First-principles data

With r2SCAN+rVV10//rev-vdW-DF2, we obtain for AlI$_3$(a) → AlI$_2$(a) + I(a) on Al-terminated Al$_3$Ta(110) predosed to a coverage of 7.2 Br atoms/nm² (simulation cell of 1.4 nm² in the surface plane) (remark: the same calculation in rev-vdW-DF2 missed its lab check on clean surfaces' barriers; the layer has a lower arrangement that the search missed; the surface itself rearranges; counts from the reactant's rearranged layer; may include a further rebuilding of the surface; it binds differently on the clean surface) a TS energy shift, covered minus clean surface, gas-referenced of 1.94 eV. Calculations on Se on O's site in MgAl2O4 spinel in Fd-3m with DD-RSH-CAM (remark: a charge may not be stable) yield a PL FWHM (300 K, electron capture, initial charge +1) of 0.78 eV. With RPBE, we obtain for an As dangling-bond defect (two Ga back bonds) in the near-interface region of the Al$_2$O$_3$/GaAs(001) stack with As-terminated GaAs (0.7 Å into the GaAs from interface 1, the upper As-terminated (001) face of GaAs against Al2O3, total charge 0, reaction: among the atoms of As• + HCl, a step that breaks Cl-H and forms As-H and Al-Cl) (remark: one path at one site in one model; a more direct path may be much lower; not checked against measurements) an energy at the top of the minimum-energy path relative to the unreacted neutral dangling bond and isolated HCl of 1.57 eV. With r2SCAN on r2SCAN+rVV10 geometries, we obtain for a C atom (in C6H18ClInSbSi2; bonded to 3 H and Si; one of 6 alike) of the adsorbed product of the step O-InCl2* + Sb(SiMe3)3 → O-InCl(Sb(SiMe3)2)* + SiMe3Cl (earlier: InCl3 monomer binds at O-H and loses Cl as HCl) on α-cristobalite SiO2(101) with 4.9 single silanols per nm² (coverage 0.61 per nm²) (remark: the product may have lower forms) a ground-state Bader charge of C of -0.76 e and a spread of the C 1s initial-state shifts across like atoms (highest minus lowest) of 0.44 eV. With HSE06 on r2SCAN+rVV10 geometries, we obtain for t-phase HfO$_2$ (space group P42/nmc) with 6.25 cation% Ba and 6.25 cation% Mo (stress-free, Hf$_{28}$Ba$_2$Mo$_2$O$_{64}$ SQS supercell, one configuration) (remark: the same calculation in r2SCAN+rVV10 missed its lab check; the tetragonal cell is distorted, and is tetragonal only on average) a total energy relative to the ferroelectric orthorhombic phase (Pca21) of -25.8 meV per formula unit. With optB88-vdW//rev-vdW-DF2, we obtain for the Rh(100) surface with a cyclopentadienyl adlayer (simulation cell of 1.82 nm² in the surface plane) (remark: not checked against measurements) a mean energy of formation per adsorbate from CH$_4$(g) and H$_2$(g) at 0.6 per nm² of 3.21 eV, a mean energy of formation per adsorbate from CH$_4$(g) and H$_2$(g) at 1.1 per nm² of 3.24 eV, a mean energy of formation per adsorbate from CH$_4$(g) and H$_2$(g) at 1.7 per nm² of 3.27 eV, a mean energy of formation per adsorbate from CH$_4$(g) and H$_2$(g) at 2.2 per nm² of 3.31 eV, a mean energy of formation per adsorbate from CH$_4$(g) and H$_2$(g) at 2.8 per nm² of 3.37 eV and a mean energy of formation per adsorbate from CH$_4$(g) and H$_2$(g) at 3.3 per nm² of 3.88 eV. With rev-vdW-DF2//r2SCAN+rVV10, we obtain for the reaction Sr(C2H5)* + F* + C2H6(g) → Sr(C2H5)2* + HF(g) at a top Sr atom (originally bonded to 7 F) on SrF2(111) (1.29 nm² cell) (remark: not checked against measurements) a ligand-uptake reaction energy of 3.27 eV. With HSE06 ΔSCF on r2SCAN geometries, we obtain for a sodium–hydrogen defect pair (Na$_{Ca}$–H$_{i}$) in cubic calcium difluoride (charge 0, atom: F with 1 H at 1.13 Å, 1 F at 2.26 Å, 3 Ca at 2.48 to 2.52 Å and 1 Na at 2.54 Å, 1.1 Å from the defect) (remark: such values missed their lab check, which had only other elements) a F 1s binding energy shift with respect to the pristine bulk of 1.91 eV. With RPBE//rev-vdW-DF2, we obtain for the reaction of gaseous HfI$_4$ with 4/3 Si$_3$H$_8$(g) to give solid HfSi$_2$, 2 SiI$_2$(g) and 16/3 H$_2$(g) (remark: this method missed its lab check, putting depositions too far uphill) an electronic energy of reaction of 3.05 eV, a free energy of reaction, ΔG$_r$, at 200 °C and a partial pressure of 1 bar for each gas of 0.12 eV, a free energy of reaction, ΔG$_r$, at 300 °C and a partial pressure of 1 bar for each gas of -0.42 eV and a free energy of reaction, ΔG$_r$, at 400 °C and a partial pressure of 1 bar for each gas of -0.97 eV. Calculations on GaN(10-10) slab, initially bare, with Cl surface coverage of 12.2 atoms per square nanometre (lateral cell area of 0.99 nm²) with HSE06//r2SCAN+rVV10 (remark: a rebuilt layer, which a real surface needn't reach) yield a valence band maximum of the slab's upper half relative to vacuum of -7.72 eV and a conduction band minimum of the slab's upper half relative to vacuum of -4.23 eV. With RPBE//rev-vdW-DF2, we obtain for SiHI$_2$ on PF$_3$-covered, Si-terminated NiSi$_2$(111) (PF$_3$ coverage 1.7 nm⁻²) (simulation cell of 1.15 nm² in the surface plane) (remark: the same calculation in rev-vdW-DF2 missed its lab check on clean surfaces; an adsorbed state may be short-lived) an E$_{form}$ (ref. HI(g), SiH$_4$(g), H$_2$(g)) of -1.64 eV and an E$_{ads}$ − E$_{ads}$(clean surface), positive if weaker of -0.10 eV. With DFT-HSE06, we obtain for an O vacancy near the interface of SiO2 on 4H-SiC(1-100) (5.5 Å into the amorphous SiO2 from interface 1, at a site bonded to 2 Si, Fermi level at the VBM of 4H-SiC, against O2 molecules) (remark: one site in one model; not checked against measurements) a ΔE$_f$, charge state +2 of 4.99 eV, a ΔE$_f$, charge state +1 of 5.83 eV and a ΔE$_f$, charge state 0 of 6.07 eV. Calculations on MgZnO2 (Pmc21) with Zr on 6.25% of the Mg sites (1.3×10²¹ cm⁻³) (ordered alloy, periodic array of neutral dopants, at the undoped r2SCAN lattice, no spin-orbit coupling) with TASK on r2SCAN geometries (remark: not checked against measurements) yield an E$_F$ − E$_C$ of 1.457 eV. With HSE06 ΔSCF on r2SCAN+rVV10 geometries, we obtain for a surface O atom (bonded to 2 Hf, and to Hf of the adsorbate; 0.1 Å below the adsorbate-free surface's top heavy atom; O-Hf 2.07 to 2.14 Å, O-adsorbate Hf 2.02 Å; one of 2 alike) beside the adsorbed product of the step O-H* + (O)2Hf(NEtMe)2* → (O)3Hf(NEtMe)* + HNEtMe (earlier: Hf(NEtMe)4 binds at O-H and loses NEtMe as HNEtMe, then the grafted group loses NEtMe as HNEtMe to another O-H) on hydroxylated monoclinic HfO2(001), with 7.6 bridging OH per nm² (coverage 0.95 per nm²) (remark: its lab check passed, but had no case like this; the product may have lower forms) an O 1s BE (vs. E$_{vac}$ of the adsorbate-free surface, one-point calibration to experiment) of 535.10 eV and an O 1s binding energy shift relative to the substrate peak of -0.21 eV. Calculations on an O atom (neighbours Ga at 1.87 Å (which has 5 O), In at 2.13 Å (6 O), In at 2.20 Å (6 O), In at 2.31 Å (6 O)) in a-In-Ga-O (cation ratio In:Ga = 1:1) (pristine, quenched model 7, 1 eV broadening, energies calibrated against the measured ZnO peak) with r2SCAN with a full core hole (remark: such values missed their lab check; a learned potential made the glass) yield an O K-edge onset energy (σ = 0.25 Mb) of 532.16 eV, a centroid energy of the O K-edge absorption spectrum between 528 and 548 eV of 538.80 eV, an O K-edge XAS peak position (1st of 4 peaks) of 533.8 eV, a hν at the 2nd of 4 O K-edge absorption maxima of 536.2 eV, a position of the 3rd of 4 oxygen K-edge X-ray absorption peaks of 537.9 eV and an O K-edge XANES peak energy (peak 4 of 4) of 540.1 eV. Calculations on a Ru atom (in a molecule with no bond to the surface; bonded to 10 C) of intact adsorbed Ru(EtCp)2 on clean MgO(100) surface (0.71 nm⁻² coverage) with PBEsol ΔSCF on r2SCAN+rVV10 geometries (remark: its lab check passed, but had no case like this; its calibration, in a metal, may not carry over; less sure for a transition metal in a compound) yield a Ru 3d5/2 BE (vs. E$_{vac}$ of the adsorbate-free surface, one-point calibration to experiment) of 284.76 eV. Calculations on TiO$_2$ in the rutile structure with In on 1 of the Ti sites and Li on 1 of the interstitial sites in 16 formula units (energetically most favorable arrangement found, stress-free (P1), referred to the ideal rutile cell with a ≤ b) with PBEsol on r2SCAN+rVV10 geometries (remark: not checked against measurements; the rutile cell can't hold a distortion that may lower it) yield a mean Born effective charge Z*$_{aa}$ of Ti of 5.81 e, a mean Born effective charge Z*$_{bb}$ of Ti of 5.94 e, a mean Ti Born charge Z* parallel to the c axis of 7.26 e, a mean Born effective charge Z*$_{aa}$ of In of 3.92 e, a mean Born effective charge Z*$_{bb}$ of In of 3.89 e and a mean In Born charge Z* parallel to the c axis of 4.00 e. Calculations on an O atom (bonded to 2 In and 2 Ga at 1.91 to 2.30 Å) in a-In-Ga-O (cation ratio In:Ga = 2:1) (undefected host, quenched structure no. 8) with LAK on r2SCAN geometries (remark: such values missed their lab check; a learned potential made the glass) yield an oxygen-17 quadrupolar coupling C_Q of 3.17 MHz. Calculations on polar orthorhombic (Pca21) ZrO$_2$ with Ca on 6.25% of the cation sites and compensating vacancies on 3.12% of the O sites (0% biaxially strained (111) film, disorder represented by a single Zr$_{30}$Ca$_2$O$_{62}$ SQS, concerted polarization flip via Pbcm as the oxygens pass between cations from one side of their plane to the other) with r2SCAN+rVV10 (remark: the polar phase is strongly distorted) yield an average anion displacement relative to the cations of 0.861 Å and an effective charge of an anion over its travel of -1.97 e. Calculations on P$_{i}$ diffusion in Ni$_2$Al$_3$ in P-3m1, trigonal (P on the Al site with that Al atom displaced, fastest direction, in the (001) plane, 1 bar P2, dilute limit, no compound formation) with RPBE + harmonic transition-state theory on rescaled r2SCAN geometries and vibrations (remark: not checked against measurements; one saddle of the network is mostly a move of host atoms, with an assumed prefactor) yield a common logarithm of the permeability coefficient in atoms per metre per second at 100 °C of 4.7, a common logarithm of the permeability coefficient in atoms per metre per second at 400 °C of 10.6 and a common logarithm of the permeability coefficient in atoms per metre per second at 800 °C of 13.4. With PBEsol on r2SCAN geometries, we obtain for vacancy-assisted iron migration in NbN (niobium(III) nitride) in P-6m2, hexagonal (substitutional on the N site, paired with V_N) (remark: not checked against measurements; activation energies built on it missed their lab check) a migration energy in the (001) plane of 3.22 eV, an upper bound on the 3D migration barrier of 5.30 eV and a highest saddle-point energy for solute jumps, relative to the most stable solute–vacancy pair of 2.13 eV. With r2SCAN+rVV10//rev-vdW-DF2, we obtain for SiCl4 adsorbed on Si-terminated MnP-type RhSi(011) (axes b < a < c) precovered with 7.6 Cl per nm² (1.58 nm² cell) (remark: the same calculation in rev-vdW-DF2 missed its lab check on clean surfaces) a chemisorption or physisorption energy (negative if bound) of -0.36 eV and an E$_{ads}$ − E$_{ads}$(clean surface), positive if weaker of 0.15 eV. With r2SCAN+rVV10//rev-vdW-DF2, we obtain for the reaction Cu(P(CH3)3)(Cp)* → Cu(Cp)* + P(CH3)3* on Al-terminated θ-CuAl2(001) precovered with 6.0 C2H5 per nm² (simulation cell of 1.83 nm² in the surface plane) (remark: the same calculation in rev-vdW-DF2 missed its lab check on clean surfaces' barriers; the surface itself rearranges; it may split as it lands; the layer rearranges into a higher form than its reference, and a lower one may exist; the search may have missed a lower arrangement of the layer; getting through the layer probably has a higher barrier) an activation barrier relative to the adsorbed reactant of 1.65 eV. With r2SCAN+rVV10, we obtain for a C atom (bonded to H and 2 O, and to O of the surface) of intact adsorbed HCOOH on hydroxylated bixbyite In2O3(111), with 3.4 bridging OH per nm² (coverage 0.56 per nm²) (remark: at best metastable, as a reacted form is lower) an interatomic distance between bonded C and H atoms of 1.10 Å, a length of the shortest carbon–oxygen bond of 1.34 Å, a longest C-O bond distance of 1.45 Å, a carbon–oxygen bond distance to the surface of 1.42 Å and a z − z(top heavy atom of the adsorbate-free surface) of 0.6 Å.